Relaxed structures from a DFT study of the aqueous cleavage of the Ti-N bond of Ti(OH)3-NHTi(OH)3 (a cluster model of the oxidised surface of a nitride of Ti) by NH2OH (by its O); 3 further explicit waters

They can include metastable forms and fragments. Learned potentials proposed many of the starting structures.

The reactants' complex (16 H, 2 N, 10 O and 2 Ti atoms, singlet), relaxed in B3LYP-D4 in a continuum of water:
30
pbc="F F F"
O -1.017 -0.462 -2.915
Ti -1.587 -0.433 -1.135
O -0.783 -1.611 -0.23
O -3.422 -0.612 -1.004
N -1.072 1.414 -0.391
Ti 0.572 1.5 0.997
O 0.982 3.096 1.187
O 1.778 0.275 1.863
O -0.776 1.121 2.369
O -0.858 -1.289 3.172
N 0.11 -1.835 2.316
O 1.862 -1.643 -0.964
O 0.692 1.724 -3.183
O 1.683 1.034 -0.767
H -0.432 -1.166 -3.234
H -0.273 -1.911 1.33
H -3.855 -1.236 -0.402
H -0.883 2.025 -1.193
H 1.839 0.053 -0.859
H 2.47 0.61 2.452
H -1.595 1.636 2.404
H -0.909 -0.296 2.891
H 0.946 -1.191 2.267
H 0.375 -2.758 2.68
H 0.919 -1.755 -0.685
H 2.387 -2.008 -0.236
H 1.305 1.587 -3.921
H 0.06 0.968 -3.223
H 1.375 1.345 -1.659
H -1.892 1.818 0.073

An intermediate (16 H, 2 N, 10 O and 2 Ti atoms, singlet), relaxed in B3LYP-D4 in a continuum of water:
30
pbc="F F F"
O -0.791 2.861 1.72
Ti 0.226 1.486 1.022
O 0.873 1.874 -0.483
O 1.522 0.916 2.239
N -1.028 -0.115 0.632
Ti -0.203 -1.977 0.098
O -1.347 -3.188 -0.67
O -0.312 -2.486 1.831
O 1.652 -2.128 -0.068
O 0.011 -1.069 -1.752
N 1.177 -0.376 -2.048
O -2.171 0.442 -2.565
O -0.95 2.955 -2.228
O 0.728 -1.104 3.906
H -1.034 3.654 1.217
H 1.16 0.572 -1.583
H 2.439 0.746 1.975
H -1.635 0.179 -0.143
H 0.069 -0.755 4.525
H 0.035 -2.038 2.648
H 2.168 -2.38 0.712
H -1.414 -0.139 -2.326
H 1.983 -0.905 -1.668
H 1.278 -0.272 -3.067
H -1.301 -3.426 -1.609
H -1.797 1.348 -2.501
H -0.48 3.269 -3.014
H -0.244 2.625 -1.619
H 1.019 -0.324 3.37
H -1.634 -0.245 1.448

An intermediate (16 H, 2 N, 10 O and 2 Ti atoms, singlet), relaxed in B3LYP-D4 in a continuum of water:
30
pbc="F F F"
O 1.61 -2.821 -1.011
Ti 0.501 -1.424 -0.338
O 1.43 -0.54 0.744
O 1.068 -0.345 -2.174
N -1.22 -0.03 -0.532
Ti -1.396 1.297 1.075
O -2.867 2.037 1.288
O -0.31 2.58 0.157
O -2.009 -0.592 2.024
O -0.22 1.463 2.69
N 1.145 1.524 2.421
O -1.029 -2.65 -2.094
O -0.588 -2.437 0.907
O 1.648 2.147 -1.567
H 2.508 -2.88 -0.654
H 1.672 1.507 3.305
H 1.849 -0.753 -2.578
H -2.056 -0.61 -0.642
H 0.913 2.356 -0.919
H -0.65 3.483 0.076
H -1.936 -0.602 2.99
H 1.428 0.697 1.806
H 1.372 2.396 1.914
H 1.311 0.617 -2.005
H -0.449 -3.163 -2.678
H -1.493 -2.039 -2.687
H -1.475 -1.383 1.679
H -1.158 -3.108 0.502
H 1.537 2.775 -2.296
H -1.138 0.498 -1.404

The products' complex (16 H, 2 N, 10 O and 2 Ti atoms, singlet), relaxed in B3LYP-D4 in a continuum of water:
30
pbc="F F F"
O -1.071 -1.184 2.002
Ti 0.129 -2.272 0.894
O -1.192 -2.196 -0.529
O 1.603 -1.122 1.517
N 1.557 -2.697 -0.789
Ti -0.048 2.298 -0.157
O -1.608 1.091 0.899
O 1.37 3.202 -0.912
O -1.4 2.561 -1.435
O 0.343 0.594 -1.153
N -0.63 0.015 -1.956
O -0.495 3.616 1.062
O 0.228 -3.787 1.583
O 1.161 1.368 1.323
H -2.398 0.924 0.364
H -0.226 -0.225 -2.872
H 2.526 -1.365 1.357
H 2.482 -2.998 -0.471
H -1.38 0.204 1.345
H 1.746 2.935 -1.765
H 1.699 -1.86 -1.36
H 1.35 0.353 1.384
H -0.983 -0.877 -1.487
H -1.394 0.704 -2.102
H -2.229 2.986 -1.167
H 1.208 -3.426 -1.415
H -1.184 3.533 1.738
H -1.365 -2.986 -1.061
H 1.036 1.689 2.229
H -0.835 -1.077 2.935

The products' complex (16 H, 2 N, 10 O and 2 Ti atoms, singlet), relaxed in B3LYP-D4 in a continuum of water:
30
pbc="F F F"
O -1.96 -2.1 0.341
Ti -1.624 -0.989 -1.278
O -2.662 -1.582 -2.436
O 3.361 1.769 0.166
N -3.041 0.36 -0.176
Ti 1.798 0.956 0.732
O 1.456 2.135 2.093
O 0.744 2.007 -0.775
O -0.987 0.726 -2.042
O -0.051 0.088 0.751
N -0.334 -0.735 1.839
O 0.093 -1.859 -1.618
O 2.142 -0.443 -0.951
O 2.391 -0.485 1.796
H -1.789 -3.044 0.211
H -1.019 -1.473 1.464
H 0.207 -2.267 -2.488
H -3.486 1.053 -0.782
H 3.818 1.6 -0.672
H 2.885 -1.046 -0.798
H -1.63 1.29 -2.494
H 0.005 1.498 -1.318
H 0.784 2.008 2.78
H 0.55 -1.152 2.185
H 1.324 2.435 -1.423
H -2.529 0.882 0.539
H 1.35 -1.027 -1.215
H -0.764 -0.195 2.603
H 2.754 -0.257 2.666
H -3.787 -0.15 0.301

The reactants' complex (16 H, 2 N, 10 O and 2 Ti atoms, singlet), relaxed in B3LYP-D4 in a continuum of water:
30
pbc="F F F"
O 0.955 -3.266 -1.699
Ti 0.643 -1.523 -1.055
O 1.502 -1.158 0.344
O 1.674 -0.551 -2.353
N -0.991 -0.185 -1.413
Ti -1.484 1.235 0.086
O -2.927 1.986 -0.232
O -0.443 2.034 1.507
O -1.968 -0.293 1.234
O -0.272 -0.735 3.175
N 0.834 -0.031 2.67
O -0.32 2.566 -1.158
O -1.051 -2.432 0.035
O 2.2 1.892 -1.453
H 1.319 -3.962 -1.133
H 1.223 -0.527 1.807
H 1.372 -0.557 -3.274
H -1.831 -0.75 -1.575
H 2.066 0.964 -1.806
H -0.214 2.973 1.477
H -2.891 -0.333 1.528
H -0.991 -0.603 2.472
H 1.535 0.029 3.416
H 0.516 0.931 2.358
H -0.658 2.712 -2.055
H 0.659 2.345 -1.256
H -0.78 -3.125 0.657
H -1.489 -1.712 0.581
H 2.625 1.775 -0.589
H -0.813 0.3 -2.295
